Calculated properties

formula	theory	d(O_ads–Ru_surf), shortest [Å]	d(C_ads–Ru_surf), shortest [Å]	internal O-C bond length of the adsorbate [Å]	intra-adsorbate C–C bond length [Å]	internal C-F bond length of the adsorbate [Å]
CFCO adsorbed on the Ru (0001) facet	rev-vdW-DF2	2.19	2.11	1.28	1.46	1.36